DFT results

crystal & symmetry & method & formation enthalpy [eV per atom] \\
\hline
Hf4NbMoC5N & P1 & PET-MAD-S 1.6 (machine-learned potential) & -0.9 \\